Simulation summary

a-Al2O3 with a surface OH coverage of 7.2 per nm², GaCl3 adsorbed, 1.11 nm² supercell, gas pressure 10 Pa
functional: transition-state theory on HSE06-D3(BJ)//r2SCAN+rVV10
remark: not checked against measurements; includes a surface proton's move; one patch of a glass that a learned potential made; the slab has a lower form
log10 θ_eq of the intact molecule at 250 °C, neglecting reactions: 0.0

clean Si(001)-(2×1) with its surface layer replaced by Ge, neutral Ge atom on Si's site, slab model with a 2.36 nm² lateral cell
functional: HSE06-D3(BJ)//r2SCAN+rVV10
remark: r2SCAN+rVV10 missed its lab check
E_seg, 9th → 2nd layer (negative if favorable): -0.06 eV
energy of the atom in the third layer between the dimer rows relative to the ninth layer: -0.03 eV
ΔE(9→3) under a dimer row, negative when favorable: 0.03 eV
fourth-layer segregation energy between the dimer rows, referenced to the ninth layer, negative if favourable: -0.03 eV
energy of the atom in the fourth layer under a dimer row relative to the ninth layer: 0.02 eV
segregation energy to the 6th atomic layer from the 9th (negative = energetically favored): 0.00 eV